Computed values

In2Al5P4Sb3 (Cm), neutral P-on-Sb antisite (next to 3 Al and 1 In), 70-atom cell
functional: r²SCAN
mean outward shift of the defect site's first shell of neighbours: -0.210 Å
largest shift of a host atom: 0.220 Å

La2Ni9Si (Cmmm), V_Ni^× defect (site 2 of 4), supercell of 36 atoms
functional: r²SCAN
mean outward shift of the defect site's first shell of neighbours: 0.058 Å
largest shift of a host atom: 0.099 Å

MoPt3 (I4/mmm), V_Pt^× defect (site 2 of 2), supercell of 36 atoms
functional: r²SCAN
mean outward shift of the defect site's first shell of neighbours: -0.058 Å
largest shift of a host atom: 0.089 Å

W2RuCuAl4 (Pmm2), V_Cu^× defect, supercell of 32 atoms
functional: r²SCAN
mean outward shift of the defect site's first shell of neighbours: -0.028 Å
largest shift of a host atom: 0.154 Å

ZrTa3V8 (P3m1), v_V^× defect (site 3 of 4), supercell of 36 atoms
functional: r²SCAN
remark: doubtful: the result may have an error that comes from the set-up or the analysis
mean outward shift of the defect site's first shell of neighbours: -0.033 Å

ordered GeS0.5Se0.5 (P3m1), V_Se^× defect (site 3 of 3), supercell of 48 atoms
functional: PBEsol
mean outward shift of the defect site's first shell of neighbours: -0.194 Å
largest shift of a host atom: 0.451 Å

rhombohedral LaGaO3 (R-3c), V_Ga^× defect, supercell of 30 atoms
functional: r²SCAN
mean outward shift of the defect site's first shell of neighbours: 0.048 Å
largest shift of a host atom: 0.164 Å

MgCu5 (P6/mmm), neutral Mg vacancy, 36-atom cell
functional: r²SCAN
mean outward shift of the defect site's first shell of neighbours: -0.095 Å
largest shift of a host atom: 0.095 Å

Tl2SnTe5 (Fmmm), Tl_Te^× defect (site 2 of 4), supercell of 32 atoms
functional: r²SCAN
mean outward shift of the defect site's first shell of neighbours: -0.020 Å
largest shift of a host atom: 0.333 Å

GaAl2N2P (P3m1), V_N^× defect (next to 1 Al and 3 Ga), supercell of 24 atoms
functional: r²SCAN
mean outward shift of the defect site's first shell of neighbours: -0.123 Å
largest shift of a host atom: 0.423 Å

Sc4CN (C2/m), neutral N-on-C antisite, 36-atom cell
functional: r²SCAN
mean outward shift of the defect site's first shell of neighbours: -0.020 Å
largest shift of a host atom: 0.021 Å

V2CGe (R3m), v_C^× defect, supercell of 28 atoms
functional: r²SCAN
mean outward shift of the defect site's first shell of neighbours: 0.008 Å
largest shift of a host atom: 0.048 Å

Ba3PdSn3 (P-1), V_Pd^× defect, supercell of 28 atoms
functional: PBEsol
mean outward shift of the defect site's first shell of neighbours: 0.113 Å
largest shift of a host atom: 0.389 Å

TaMoS2Se2 (Pmc21), Ta_Mo^× defect, supercell of 24 atoms
functional: r²SCAN+D3(BJ)
mean outward shift of the defect site's first shell of neighbours: 0.028 Å
largest shift of a host atom: 0.042 Å

Hf3Rh2NiInAl2 (Cm), neutral Rh vacancy, 27-atom cell
functional: r²SCAN
mean outward shift of the defect site's first shell of neighbours: -0.023 Å
largest shift of a host atom: 0.100 Å

Hf2GaC (R3m), Ga_C^× defect, supercell of 28 atoms
functional: r²SCAN
mean outward shift of the defect site's first shell of neighbours: 0.235 Å
largest shift of a host atom: 0.360 Å

LiPd2 (Fd-3m), V_Li^× defect, supercell of 24 atoms
functional: r²SCAN
mean outward shift of the defect site's first shell of neighbours: -0.030 Å
largest shift of a host atom: 0.143 Å

NbMoS2Se2 (P-1), Mo_Se^× defect (next to 2 Mo and 1 Nb), supercell of 24 atoms
functional: r²SCAN+rVV10
mean outward shift of the defect site's first shell of neighbours: -0.123 Å
largest shift of a host atom: 0.190 Å

Bi2Sb4S2Te7 (P3m1), Sb_S^× defect (6-fold site), supercell of 45 atoms
functional: r²SCAN+D3(BJ)
mean outward shift of the defect site's first shell of neighbours: 0.072 Å
largest shift of a host atom: 0.150 Å

HfRuPtSi2 (I-4m2), neutral Hf-on-Ru antisite, 45-atom cell
functional: r²SCAN
mean outward shift of the defect site's first shell of neighbours: 0.208 Å
largest shift of a host atom: 0.208 Å

Cd3Zn3S4Se2 (P-4m2), neutral Zn vacancy (next to 2 S and 2 Se), 24-atom cell
functional: r²SCAN
mean outward shift of the defect site's first shell of neighbours: -0.011 Å
largest shift of a host atom: 0.114 Å

Sc2Pt4ZnSi3 (P-4m2), Si_Pt^× defect (site 2 of 3), supercell of 30 atoms
functional: r²SCAN
mean outward shift of the defect site's first shell of neighbours: 0.028 Å
largest shift of a host atom: 0.066 Å

PtPdNi2Si2 (P4mm), neutral Ni-on-Pt antisite, 24-atom cell
functional: r²SCAN
mean outward shift of the defect site's first shell of neighbours: -0.024 Å
largest shift of a host atom: 0.068 Å

Nb4Pd5 (I4/mmm), V_Pd^× defect (next to 6 Nb and 6 Pd), supercell of 27 atoms
functional: r²SCAN
mean outward shift of the defect site's first shell of neighbours: -0.031 Å
largest shift of a host atom: 0.086 Å

YSc7N8 (Fm-3m), neutral Y-on-Sc antisite (site 2 of 2), 32-atom cell
functional: r²SCAN
mean outward shift of the defect site's first shell of neighbours: 0.056 Å
largest shift of a host atom: 0.062 Å

In3Ga2N5 (Cm), neutral In vacancy (site 3 of 3), 30-atom cell
functional: PBEsol
mean outward shift of the defect site's first shell of neighbours: 0.111 Å
largest shift of a host atom: 0.187 Å

ordered CaPt2Sn0.5Si1.5 (P-4m2), V_Ca^× defect, supercell of 30 atoms
functional: r²SCAN
mean outward shift of the defect site's first shell of neighbours: -0.017 Å
largest shift of a host atom: 0.092 Å

AgCu4Sn (F-43m), Ag_Cu^× defect, supercell of 24 atoms
functional: r²SCAN
mean outward shift of the defect site's first shell of neighbours: 0.076 Å
largest shift of a host atom: 0.088 Å

AgCu2SbSe4 (I-42m), Sb_Se^× defect, supercell of 32 atoms
functional: r²SCAN
mean outward shift of the defect site's first shell of neighbours: 0.145 Å
largest shift of a host atom: 0.955 Å

ordered Sr0.8Ca0.2S (I4/mmm), V_S^× defect (next to 1 Ca and 5 Sr), supercell of 30 atoms
functional: r²SCAN
mean outward shift of the defect site's first shell of neighbours: 0.002 Å
largest shift of a host atom: 0.034 Å

CoPd2Ni9 (P4/mmm), Pd_Ni^× defect (site 2 of 4), supercell of 48 atoms
functional: r²SCAN
mean outward shift of the defect site's first shell of neighbours: 0.048 Å
largest shift of a host atom: 0.065 Å

ordered W0.75Mo0.25 (I4/mmm), V_Mo^× defect, supercell of 32 atoms
functional: r²SCAN
mean outward shift of the defect site's first shell of neighbours: -0.024 Å
largest shift of a host atom: 0.035 Å